DFT results

Compound  System  Method  Remark  Energy at the top of the minimum-energy path relative to the unreacted neutral site and isolated H$_2$ [eV]  Final-state energy, E$_{FS}$, with the bare neutral site and H$_2$ in the gas phase as the energy zero [eV]
intact Si–O bond close to the interface between amorphous SiO$_2$ and the amorphous InGaZnO$_4$ beneath it (model 2)  2.1 Å into the amorphous SiO2 from interface 1, total charge 0, reaction: Si-O + H2 → Si-H + H-O  r2SCAN+rVV10  one path at one site in one model; may include a change elsewhere in the stack; not checked against measurements  2.55  1.58